DFT results

Crystal  Space group  Case  Method  Remark  Result
bare Ta(110) surface  -  surface Ta atom (bonded to 10 Ta, and to Cl and W of the adsorbate; 0.2 Å above the adsorbate-free surface's top heavy atom) beside reacted WCl5 (split into ClW (on Ta) and 4 × Cl (on Ta)), coverage 0.81 × 10¹⁴ cm⁻²  r2SCAN on r2SCAN+rVV10 geometries  other products may be lower  initial-state Bader charge of Ta (no core hole) 0.37 e; Ta Bader charge (core-hole state, incl. hole charge) -0.40 e
cubic Y2O3  Ia-3  vanadium (V, which isn't a vacancy) on Y's site, on the Y site with 6 O neighbours at a mean 2.28 Å, net spin 0 μB at charge +2 and 1 μB at charge +1  DD-r2SCAN  such barriers missed their lab check, and real ones can be far lower  classical barrier for electron capture at charge state +2 (configuration-coordinate diagram) 1.64 eV; Marcus barrier for conduction-band electron capture by the +2 charge state 1.62 eV
interstitial hydrogen near the SiO2/Ge(001) heterointerface  -  4.2 Å on the Ge side of interface 2, coordinated by 2 Ge at charge +1 and by 1 Ge at charge -1  HISS  one site in one model; its depth differs with its charge; the same calculation in HSE06 missed its lab check  trap energy ET − EV for the +1/0 transition, referenced to the Ge valence band 0.56 eV; trap energy ET − EV for the 0/-1 transition, referenced to the Ge valence band 0.63 eV
P_In near the pseudomorphic In0.5Ga0.5As/InP(001) heterointerface  -  1.0 Å into the InP from interface 1, at a site bonded to 2 As + 2 P, Fermi level at the VBM of In0.5Ga0.5As, against black P and tetragonal In  DFT (r2SCAN)  one site in one model; not checked against measurements  ΔEf, charge state +2 2.13 eV; ΔEf, charge state +1 2.31 eV; ΔEf, charge state 0 2.69 eV; ΔEf, charge state -1 3.61 eV
clean nickel (111) surface  -  ordered monolayer of the phosphonic acid C18H39O3P (R-PO(OH)2 → RPO3* + H2, R = octadecyl), 3.85 × 10¹⁴ molecules/cm², 1 per cell  optB88-vdW on rev-vdW-DF2 geometries  not checked against measurements; noisy by about 0.05 eV  φ (uncoated substrate) 5.39 eV
the reaction Ru(C2H5)Cl(CO)3* + H* → RuCl(CO)3* + C2H6* on Al/Ru-terminated RuAl(110)  -  -  optB88-vdW//rev-vdW-DF2  the same calculation in rev-vdW-DF2 missed its lab check; a ligand is bound by another atom than usual  activation energy Ea (reference: reactants adsorbed separately) 2.02 eV
Rh(cyclo[C(CHCH3)CHCHCHCH])(chd) adsorbed on Rh(100)  -  chd: 1,3-cyclohexadiene  RPBE//rev-vdW-DF2  the same calculation in rev-vdW-DF2 missed its lab check; a bond is so stretched that an adsorbate may be little more than its pieces; an adsorbate's ring lies on the surface, and has nearly left its metal  formation energy E_f with respect to solid rhodium and gaseous CH4 and H2 14.20 eV
hydroxylated anatase-phase TiO2 (001), terminal OH site density 4.7 per nm²  -  reaction O-H* + Ti(OtBu)4 → O-Ti(OtBu)3* + tBuOH (first ligand exchange), 1.28 nm² supercell  r2SCAN+rVV10  -  d(Ti-O) of the new bond, product 1.89 Å
Pd in place of one Si atom in the top plane of the Si-terminated C49-TiSi2(021) surface  -  axes a < c < b  RPBE on rescaled rev-vdW-DF2 geometries  the same calculation in rev-vdW-DF2 missed its lab check on pure metals; the real surface would probably be partly covered by its own adatoms; metastable, as the impurity lies lower away from the site  Pd_Si defect formation energy with chemical potentials from solid Pd and solid Si -0.32 eV; energy change on moving the impurity to this site from an equivalent site 5.4 Å below the surface -0.84 eV
perovskite (SrTiO3)_8 containing 6 substitutional Pb at Sr positions  -  one special quasirandom structure relaxed to zero stress, space group P4mm, pseudocubic a ≤ b ≤ c  DFT-LDA  not checked against measurements; the cell is polar, so this may be a frozen ferroelectric's response; omits the quantum motion that keeps real SrTiO3 non-polar; includes local shifts around the defects  P_ion (formal charges) 40.6 μC/cm²
zircon-type ZrSiO4  -  defect pair of aluminum at the silicon position and the oxygen vacancy, charge 0, spin 1/2, about Cs symmetry, nucleus: Al with 3 O at 1.71 to 1.72 Å, part of the defect and with the most spin  PBEsol on HSE06 geometries  -  quadrupole coupling constant CQ(²⁷Al) 14.3 MHz; integrated spin magnetization in the atom's Voronoi volume 0.369 electrons
SiO2(101) (α-cristobalite, 4.9 single silanols/nm²)  -  band of the Si-O stretch of OH bonded to Si (mixed with the motion of the slab's own bonds; bend of OH bonded to Si; 2 modes per cell) at the reacting site before the step O-SiMe3* + MgCp2 → O-Mg(C5H5)* + Si(C5H5)Me3 (earlier: SiMe3(NMe2) binds at O-H and loses NMe2 as HNMe2), 1.6 nm² surface cell  DFT (PBEsol)  -  mean length of the bonds involved in the stretch 1.634 Å